At the transition-state theory on rev-vdW-DF2//r2SCAN+rVV10 level, the reaction MoCl5 → MoCl4* + Cl* at a full inhibitor layer of benzoic acid (bound by PhCOOH → C7H5O2* + ½ H2; 2.0 per nm²), less one molecule per cell, on bare W(110) (1.48 nm² cell, gas at 10 Pa) (remark: not checked against measurements; from a constrained structure, not a true saddle; the product can fall back, so it assumes a further step that takes 1 s; with estimated vibrations) shows a log10 of the net turnover frequency in s⁻¹ at 250 °C, neglecting competing reactions of 1.9, a log10 of the net turnover frequency in s⁻¹ at 400 °C, neglecting competing reactions of 1.6 and a log10 of the net turnover frequency in s⁻¹ at 550 °C, neglecting competing reactions of 1.5.
According to transition-state theory on ωB97M-V//r2SCAN+rVV10, the reaction [C2H3O2]* + HfCl4 → Cl* + [C2H3O2]HfCl3* at a full inhibitor layer of acetic acid (bound by AcOH + OH* → C2H3O2* + H2O; 4.5 per nm²), less one molecule per cell, on hydroxylated (-111) surface of monoclinic ZrO2, with 4.5 bridging OH groups per nm² (1.33 nm² cell, gas at 10 Pa) (remark: not checked against measurements; a higher saddle may lie on the way; an unconfirmed saddle; in the adsorbed product the ligand only bridges to the surface; the product can fall back, so it assumes a further step that takes 1 s; with estimated vibrations) has a log10 of the net turnover frequency in s⁻¹ at 150 °C, neglecting competing reactions of 3.3, a log10 of the net turnover frequency in s⁻¹ at 250 °C, neglecting competing reactions of 2.7 and a log10 of the net turnover frequency in s⁻¹ at 350 °C, neglecting competing reactions of 2.3.
According to transition-state theory on r2SCAN+rVV10, the reaction O-[C5H10F3Si]* + HfCl4 → O-HfCl3* + [C5H10F3Si]Cl at a full inhibitor layer of (dimethylamino)dimethyl(3,3,3-trifluoropropyl)silane (bound by SiMe2(C2H4CF3)(NMe2) + H* → SiC5H10F3* + C2H7N; 2.1 per nm²), less one molecule per cell, on amorphous SiO2 with 4.1 OH per nm² (1.45 nm² cell, gas at 10 Pa) (remark: not checked against measurements; one patch of a glass that a learned potential made; the slab has a lower form; with estimated vibrations) has a log10 of the net turnover frequency in s⁻¹ at 150 °C, neglecting competing reactions of -5.5, a log10 of the net turnover frequency in s⁻¹ at 250 °C, neglecting competing reactions of -4.6 and a log10 of the net turnover frequency in s⁻¹ at 350 °C, neglecting competing reactions of -4.0.
At the transition-state theory on optB88-vdW//r2SCAN+rVV10 level, the reaction C6H6N* + H* → aniline at a full inhibitor layer of aniline (bound by aniline + OH* → C6H6N* + H2O; 3.3 per nm²) on hydroxylated hexagonal La2O3(0001), with 10.0 OH per nm² (1.20 nm² cell) (remark: r2SCAN+rVV10 missed its lab check on layers' densities and losses; other bonds change too; the loss may only thin the layer; the slab has a lower form; the surface has many forms, and lower ones may exist) shows a log10 of the net turnover frequency in s⁻¹ at 150 °C, neglecting competing reactions of 1.7, a log10 of the net turnover frequency in s⁻¹ at 250 °C, neglecting competing reactions of 4.9, a log10 of the net turnover frequency in s⁻¹ at 350 °C, neglecting competing reactions of 7.0 and a log10 of the net turnover frequency in s⁻¹ at 450 °C, neglecting competing reactions of 8.4.
According to transition-state theory on r2SCAN+rVV10, the reaction [C3H9O3Si]* + HfCl4 → Cl* + [C3H9O3Si]HfCl3* at a full inhibitor layer of trimethoxy(propyl)silane (bound by Si(nPr)(OMe)3 → SiC6H15O3* + ½ H2; 1.4 per nm²), less one molecule per cell, on Co (0001), bare (1.47 nm² cell, gas at 10 Pa) (remark: not checked against measurements; a higher saddle may lie on the way; from a constrained structure, not a true saddle; with estimated vibrations) has a log10 of the net turnover frequency in s⁻¹ at 150 °C, neglecting competing reactions of 4.2, a log10 of the net turnover frequency in s⁻¹ at 250 °C, neglecting competing reactions of 4.1 and a log10 of the net turnover frequency in s⁻¹ at 350 °C, neglecting competing reactions of 4.0.
At the transition-state theory on r2SCAN+rVV10 level, the reaction Ru(EtCp)2 → C14H17Ru* + H* (by C-H scission; Ru(EtCp)2 = bis(ethylcyclopentadienyl)ruthenium) at a full inhibitor layer of aniline (bound by aniline → C6H6N* + ½ H2; 3.3 per nm²), less one molecule per cell, on bare Ru(10-10) (0.92 nm² cell, gas at 10 Pa) (remark: not checked against measurements; assumes that the H is carried off; crowded by its periodic images; r2SCAN+rVV10's magnetism here may be an artefact; with estimated vibrations) shows a log10 of the net turnover frequency in s⁻¹ at 150 °C, neglecting competing reactions of 4.2, a log10 of the net turnover frequency in s⁻¹ at 250 °C, neglecting competing reactions of 4.1 and a log10 of the net turnover frequency in s⁻¹ at 350 °C, neglecting competing reactions of 4.1.
According to transition-state theory on rev-vdW-DF2//r2SCAN+rVV10, the reaction N-H* + Hf(OtBu)4 → N-Hf(OtBu)3* + tBuOH (Hf(OtBu)4 = tetrakis(tert-butoxo)hafnium) on non-crystalline Si3N4 with areal densities of 4.3 F and 4.3 NH per square nanometre (1.16 nm² cell, gas at 10 Pa) (remark: this method missed its lab check on sticking probabilities; crowded by its periodic images; its edge-sharing tetrahedra may be unusually reactive; one patch of a glass that a learned potential made; the slab has a lower form) has a log10 of the net turnover frequency in s⁻¹ at 150 °C, neglecting competing reactions of -1.5, a log10 of the net turnover frequency in s⁻¹ at 250 °C, neglecting competing reactions of -2.3, a log10 of the net turnover frequency in s⁻¹ at 350 °C, neglecting competing reactions of -2.8 and a log10 of the net turnover frequency in s⁻¹ at 450 °C, neglecting competing reactions of -3.1.
At the transition-state theory on HSE06-D3(BJ)//r2SCAN+rVV10 level, the reaction O-[C8H11O2Si]* + MoO2Cl2 → O-MoOCl2(O[C8H11O2Si])* at a full inhibitor layer of trimethoxy(phenyl)silane (bound by SiPh(OMe)3 + H* → SiC8H11O2* + CH4O; 1.8 per nm²) on amorphous Al2O3 with 7.2 OH/nm² (1.11 nm² cell, gas at 10 Pa) (remark: not checked against measurements; a higher saddle may lie on the way; an unconfirmed saddle; one patch of a glass that a learned potential made; the product can fall back, so it assumes a further step that takes 1 s; the slab has a lower form; with estimated vibrations) shows a log10 of the net turnover frequency in s⁻¹ at 250 °C, neglecting competing reactions of -3.8, a log10 of the net turnover frequency in s⁻¹ at 400 °C, neglecting competing reactions of -6.2 and a log10 of the net turnover frequency in s⁻¹ at 550 °C, neglecting competing reactions of -7.7.
According to transition-state theory on r2SCAN+rVV10, the reaction RuCp2 → C10H9Ru* + H* (by C-H scission, and then H2O leaves to the gas, taking the surface's OH with it; RuCp2 = bis(cyclopentadienyl)ruthenium) on amorphous MoO3 with 4.1 OH/nm² (model of the native oxide on Mo) (1.46 nm² cell, gas at 10 Pa) (remark: this method missed its lab check on sticking probabilities; a lower path may exist; a spin crossing wasn't calculated; a structure isn't fully relaxed; an electron probably moves on adsorption; an upper limit; from a constrained structure, not a true saddle; its electronic state is in doubt; one patch of a glass that a learned potential made; the adsorbed molecule is an ion; the path was followed in a higher electronic state; with estimated vibrations) has a log10 of the net turnover frequency in s⁻¹ at 150 °C, neglecting competing reactions of -5.8, a log10 of the net turnover frequency in s⁻¹ at 250 °C, neglecting competing reactions of -4.3, a log10 of the net turnover frequency in s⁻¹ at 350 °C, neglecting competing reactions of -3.6 and a log10 of the net turnover frequency in s⁻¹ at 450 °C, neglecting competing reactions of -3.0.
According to transition-state theory on rev-vdW-DF2//r2SCAN+rVV10, the reaction MoO2Cl2 → MoO2Cl* + Cl* at a full inhibitor layer of butylphosphonic acid (bound by BuPO3H2 → PC4H10O3* + H*; 2.8 per nm²), less one molecule per cell, on native cobalt oxide, modelled as wurtzite CoO(0001) with 5.7 bridging OH/nm² (1.40 nm² cell, gas at 10 Pa) (remark: not checked against measurements; the inhibitors move aside, over an unknown barrier; the product can fall back, so it assumes a further step that takes 1 s; this method nearly closes the oxide's gap; with estimated vibrations) has a log10 of the net turnover frequency in s⁻¹ at 250 °C, neglecting competing reactions of 3.8, a log10 of the net turnover frequency in s⁻¹ at 400 °C, neglecting competing reactions of 2.7 and a log10 of the net turnover frequency in s⁻¹ at 550 °C, neglecting competing reactions of 0.0.
At the transition-state theory on rev-vdW-DF2//r2SCAN+rVV10 level, the reaction [C2H6N]* + HfCl4 → Cl* + [C2H6N]HfCl3 at a full inhibitor layer of bis(dimethylamino)dimethylsilane (bound by SiMe2(NMe2)2 → SiC4H12N* + C2H6N*; 1.3 per nm²) on bare c-TaN(100) (distorted) (1.54 nm² cell, gas at 10 Pa) (remark: not checked against measurements; from a constrained structure, not a true saddle; in the adsorbed product the ligand only bridges to the surface; its electronic state is in doubt; the ideal slab's distortion is peculiar to this cell; the true top may be higher; with estimated vibrations) shows a log10 of the net turnover frequency in s⁻¹ at 150 °C, neglecting competing reactions of -2.3, a log10 of the net turnover frequency in s⁻¹ at 250 °C, neglecting competing reactions of -1.5 and a log10 of the net turnover frequency in s⁻¹ at 350 °C, neglecting competing reactions of -1.4.
According to transition-state theory on rev-vdW-DF2//r2SCAN+rVV10, the reaction [C6H5FN]* + HfCl4 → Cl* + [C6H5FN]HfCl3 at a full inhibitor layer of FC6H4NH2 (bound by FC6H4NH2 + OH* → C6H5NF* + H2O; 3.3 per nm²), less one molecule per cell, on amorphous HfO2 with 6.7 OH per nm² (1.19 nm² cell, gas at 10 Pa) (remark: not checked against measurements; from a constrained structure, not a true saddle; in the adsorbed product the ligand only bridges to the surface; one patch of a glass that a learned potential made; with estimated vibrations) has a log10 of the net turnover frequency in s⁻¹ at 150 °C, neglecting competing reactions of -6.8, a log10 of the net turnover frequency in s⁻¹ at 250 °C, neglecting competing reactions of -1.8 and a log10 of the net turnover frequency in s⁻¹ at 350 °C, neglecting competing reactions of 1.5.
At the transition-state theory on rev-vdW-DF2//r2SCAN+rVV10 level, the reaction O-H* + Ru(EtCp)2 → O-Ru(EtCp)* + EtCpH (Ru(EtCp)2 = bis(ethylcyclopentadienyl)ruthenium) at a full inhibitor layer of 3-hexyne (bound by hexyne + H* → C6H11*; 3.1 per nm²) on TiN(111), with a full layer of O in the places of the next N, and H on one O in three (1.62 nm² cell, gas at 10 Pa) (remark: not checked against measurements; from a constrained structure, not a true saddle; the final products' energy is unknown; with estimated vibrations) shows a log10 of the net turnover frequency in s⁻¹ at 150 °C, neglecting competing reactions of -59.2, a log10 of the net turnover frequency in s⁻¹ at 250 °C, neglecting competing reactions of -48.1 and a log10 of the net turnover frequency in s⁻¹ at 350 °C, neglecting competing reactions of -40.5.
According to transition-state theory on r2SCAN+rVV10, the reaction [C4H9S]* + Ru(dmpd)2 → dmpd* + [C4H9S]Ru(dmpd) (Ru(dmpd)2 = bis(2,4-dimethylpentadienyl)ruthenium) at a full inhibitor layer of butanethiol (bound by BuSH → C4H9S* + ½ H2; 6.1 per nm²) on Cu (111), bare (1.48 nm² cell, gas at 10 Pa) (remark: not checked against measurements; a surface atom is drawn up, over an unknown barrier; an inhibitor lifts off the surface, over an unknown barrier; from a constrained structure, not a true saddle; includes a rearrangement of the surface; the final products' energy is unknown; with estimated vibrations) has a log10 of the net turnover frequency in s⁻¹ at 150 °C, neglecting competing reactions of -47.3, a log10 of the net turnover frequency in s⁻¹ at 250 °C, neglecting competing reactions of -38.4 and a log10 of the net turnover frequency in s⁻¹ at 350 °C, neglecting competing reactions of -32.3.
According to transition-state theory on rev-vdW-DF2//r2SCAN+rVV10, the reaction RuCp2 → Ru(C5H5)* + C5H5* (RuCp2 = bis(cyclopentadienyl)ruthenium) on Mo(110), with half a layer of O in threefold hollows (2×1) (1.12 nm² cell, gas at 10 Pa) (remark: this method missed its lab check on sticking probabilities; a higher saddle may lie on the way; the product can fall back, so it assumes a further step that takes 1 s; with estimated vibrations) has a log10 of the net turnover frequency in s⁻¹ at 150 °C, neglecting competing reactions of -6.2, a log10 of the net turnover frequency in s⁻¹ at 250 °C, neglecting competing reactions of -5.0, a log10 of the net turnover frequency in s⁻¹ at 350 °C, neglecting competing reactions of -5.6 and a log10 of the net turnover frequency in s⁻¹ at 450 °C, neglecting competing reactions of -6.6.
According to transition-state theory on rev-vdW-DF2//r2SCAN+rVV10, the reaction MoOCl4 → MoOCl3* + Cl* (opening one of the surface's Si-Si bonds) on H-terminated Si(100)-(2×1), one H per surface dimer atom (1.18 nm² cell, gas at 10 Pa) (remark: this method missed its lab check on sticking probabilities; a higher saddle may lie on the way; a spin crossing wasn't calculated; an electron probably moves on adsorption; an unconfirmed saddle; from a constrained structure, not a true saddle; its electronic state is in doubt; the path was followed in a higher electronic state) has a log10 of the net turnover frequency in s⁻¹ at 150 °C, neglecting competing reactions of -4.9, a log10 of the net turnover frequency in s⁻¹ at 250 °C, neglecting competing reactions of -3.9, a log10 of the net turnover frequency in s⁻¹ at 350 °C, neglecting competing reactions of -3.8 and a log10 of the net turnover frequency in s⁻¹ at 450 °C, neglecting competing reactions of -4.8.